Calculated properties

an isolated pair of neutral Si and Sc atoms, lowest electronic state found, spin-unrestricted; scalar-relativistic r2SCAN; net number of unpaired spins at a separation of 0.15 Å 3; net number of unpaired spins at a separation of 0.2 Å 3; net number of unpaired spins at a separation of 0.25 Å 3; net number of unpaired spins at a separation of 0.3 Å 3; net number of unpaired spins at a separation of 0.35 Å 1; net number of unpaired spins at a separation of 0.4 Å 1
single gas-phase pair of neutral As and Rh atoms, most stable electronic state found within the spin-unrestricted approach; scalar-relativistic LDA (remark: unlike r2SCAN's); net number of unpaired spins at a separation of 1.2 Å 0.00
single gas-phase pair of neutral Mg and Mn atoms, most stable electronic state found within the spin-unrestricted approach; scalar-relativistic ωB97M-V (remark: unlike r2SCAN's); net number of unpaired spins at a separation of 1.1 Å 3
an isolated pair of neutral Ni and Cd atoms, lowest electronic state found, spin-unrestricted; scalar-relativistic r2SCAN; net number of unpaired spins at a separation of 0.9 Å 2; net number of unpaired spins at a separation of 1 Å 2; net number of unpaired spins at a separation of 1.1 Å 2; net number of unpaired spins at a separation of 1.2 Å 0.00; net number of unpaired spins at a separation of 1.3 Å 0.00; net number of unpaired spins at a separation of 1.4 Å 0.00
an isolated pair of neutral Ti and V atoms, lowest electronic state found, spin-unrestricted; scalar-relativistic MP2 (remark: less sure, as one determinant describes the pair poorly; unlike r2SCAN's); net number of unpaired spins at a separation of 1.5 Å 1; net number of unpaired spins at a separation of 1.6 Å 1; net number of unpaired spins at a separation of 1.8 Å 1
single gas-phase pair of neutral Cu and Rh atoms, most stable electronic state found within the spin-unrestricted approach; scalar-relativistic r2SCAN; net number of unpaired spins at a separation of 1.4 Å 0.00; net number of unpaired spins at a separation of 1.5 Å 0.00; net number of unpaired spins at a separation of 1.6 Å 0.00; net number of unpaired spins at a separation of 1.8 Å 2; net number of unpaired spins at a separation of 2 Å 2; net number of unpaired spins at a separation of 2.2 Å 2
an isolated pair of neutral C and Hf atoms, lowest electronic state found, spin-unrestricted; scalar-relativistic PBE0 (remark: unlike r2SCAN's); net number of unpaired spins at a separation of 0.25 Å 2; net number of unpaired spins at a separation of 0.3 Å 2; net number of unpaired spins at a separation of 0.35 Å 2; net number of unpaired spins at a separation of 0.6 Å 2; net number of unpaired spins at a separation of 1.1 Å 0.00; net number of unpaired spins at a separation of 1.3 Å 0.00
single gas-phase pair of neutral Mg and Ga atoms, most stable electronic state found within the spin-unrestricted approach; scalar-relativistic r2SCAN; net number of unpaired spins at a separation of 2 Å 1; net number of unpaired spins at a separation of 2.2 Å 1; net number of unpaired spins at a separation of 2.4 Å 1; net number of unpaired spins at a separation of 2.6 Å 1
single gas-phase pair of neutral S and Ti atoms, most stable electronic state found within the spin-unrestricted approach; scalar-relativistic LDA (remark: unlike r2SCAN's); net number of unpaired spins at a separation of 0.8 Å 0.00; net number of unpaired spins at a separation of 1 Å 2; net number of unpaired spins at a separation of 1.2 Å 2; net number of unpaired spins at a separation of 1.3 Å 0.00; net number of unpaired spins at a separation of 1.4 Å 0.00; net number of unpaired spins at a separation of 1.5 Å 0.00
an isolated pair of neutral P and Cr atoms, lowest electronic state found, spin-unrestricted; scalar-relativistic PBE0 (remark: unlike r2SCAN's); net number of unpaired spins at a separation of 0.7 Å 3; net number of unpaired spins at a separation of 1 Å 5
single gas-phase pair of neutral Ru and La atoms, most stable electronic state found within the spin-unrestricted approach; scalar-relativistic r2SCAN (remark: spin-contaminated, so the true ground state's may differ); net number of unpaired spins at a separation of 0.7 Å 1
single gas-phase pair of neutral Y and Pt atoms, most stable electronic state found within the spin-unrestricted approach; scalar-relativistic MP2 (remark: unlike r2SCAN's); net number of unpaired spins at a separation of 0.4 Å 1; net number of unpaired spins at a separation of 0.8 Å 1
single gas-phase pair of neutral He and Cr atoms, most stable electronic state found within the spin-unrestricted approach; scalar-relativistic MP2 (remark: unlike r2SCAN's); net number of unpaired spins at a separation of 0.4 Å 0.00; net number of unpaired spins at a separation of 0.7 Å 0.00; net number of unpaired spins at a separation of 1.2 Å 6
single gas-phase pair of neutral Ru and Ba atoms, most stable electronic state found within the spin-unrestricted approach; scalar-relativistic r2SCAN; net number of unpaired spins at a separation of 1 Å 0.00; net number of unpaired spins at a separation of 1.1 Å 0.00; net number of unpaired spins at a separation of 1.2 Å 0.00; net number of unpaired spins at a separation of 1.3 Å 0.00; net number of unpaired spins at a separation of 1.4 Å 0.00; net number of unpaired spins at a separation of 1.5 Å 0.00
single gas-phase pair of neutral Kr and Ru atoms, most stable electronic state found within the spin-unrestricted approach; scalar-relativistic PBE0 (remark: unlike r2SCAN's); net number of unpaired spins at a separation of 0.3 Å 2; net number of unpaired spins at a separation of 0.4 Å 0.00
single gas-phase pair of neutral Ge and Lu atoms, most stable electronic state found within the spin-unrestricted approach; scalar-relativistic Hartree-Fock (remark: unlike r2SCAN's); net number of unpaired spins at a separation of 0.4 Å 3; net number of unpaired spins at a separation of 0.8 Å 3; net number of unpaired spins at a separation of 2.2 Å 3
single gas-phase pair of neutral La and Hg atoms, most stable electronic state found within the spin-unrestricted approach; scalar-relativistic r2SCAN; net number of unpaired spins at a separation of 0.9 Å 3; net number of unpaired spins at a separation of 1.1 Å 1; net number of unpaired spins at a separation of 1.2 Å 1; net number of unpaired spins at a separation of 1.3 Å 1; net number of unpaired spins at a separation of 1.4 Å 1; net number of unpaired spins at a separation of 1.5 Å 1
single gas-phase pair of neutral Cs and Os atoms, most stable electronic state found within the spin-unrestricted approach; scalar-relativistic r2SCAN; net number of unpaired spins at a separation of 2.6 Å 3
single gas-phase pair of neutral Zr and Os atoms, most stable electronic state found within the spin-unrestricted approach; scalar-relativistic r2SCAN; net number of unpaired spins at a separation of 0.35 Å 0.00; net number of unpaired spins at a separation of 0.4 Å 2; net number of unpaired spins at a separation of 0.45 Å 2; net number of unpaired spins at a separation of 0.5 Å 2; net number of unpaired spins at a separation of 0.6 Å 2; net number of unpaired spins at a separation of 0.7 Å 2
single gas-phase pair of neutral S and Cr atoms, most stable electronic state found within the spin-unrestricted approach; scalar-relativistic MP2 (remark: unlike r2SCAN's); net number of unpaired spins at a separation of 1.4 Å 2; net number of unpaired spins at a separation of 1.5 Å 2
an isolated pair of neutral Al and Ag atoms, lowest electronic state found, spin-unrestricted; scalar-relativistic PBE0 (remark: unlike r2SCAN's); net number of unpaired spins at a separation of 1.4 Å 0.00
single gas-phase pair of neutral B and Nb atoms, most stable electronic state found within the spin-unrestricted approach; scalar-relativistic r2SCAN; net number of unpaired spins at a separation of 0.4 Å 2; net number of unpaired spins at a separation of 0.45 Å 2; net number of unpaired spins at a separation of 0.5 Å 2; net number of unpaired spins at a separation of 0.6 Å 2; net number of unpaired spins at a separation of 1 Å 2; net number of unpaired spins at a separation of 1.1 Å 2
single gas-phase pair of neutral Sr and Ba atoms, most stable electronic state found within the spin-unrestricted approach; scalar-relativistic r2SCAN; net number of unpaired spins at a separation of 0.9 Å 0.00; net number of unpaired spins at a separation of 1 Å 2; net number of unpaired spins at a separation of 1.1 Å 2; net number of unpaired spins at a separation of 1.2 Å 0.00; net number of unpaired spins at a separation of 1.3 Å 2; net number of unpaired spins at a separation of 1.4 Å 4
single gas-phase pair of neutral K and Xe atoms, most stable electronic state found within the spin-unrestricted approach; scalar-relativistic r2SCAN; net number of unpaired spins at a separation of 0.6 Å 1; net number of unpaired spins at a separation of 0.7 Å 1; net number of unpaired spins at a separation of 0.8 Å 1; net number of unpaired spins at a separation of 0.9 Å 1; net number of unpaired spins at a separation of 1 Å 1; net number of unpaired spins at a separation of 1.1 Å 3